First-principles data

Q: What does r2SCAN give for Cl on Rh's site in Rh in Fm-3m (108-site supercell)?
A: The intermediate principal component of the force-dipole tensor is 6.9 eV and the maximum principal value of the elastic dipole Pij is 7.3 eV.